First-principles data

Zr3Te (space group P4/mmm) by r²SCAN+rVV10 → volume 25.2 Å³/atom
Pb2MgSnSe4 (space group P2/m), uniaxially strained by +2.25% along [010] by DFT-PBEsol (remark: without LO-TO splitting) → highest zone-center phonon 178 cm-1
Sr4BiTe2Br (space group I4/mmm) by PET-OMat-S (machine-learned potential) → bulk modulus 28 GPa
Zr2Pt (space group Immm) by DFT-r2SCAN → volume 19.9 Å³/atom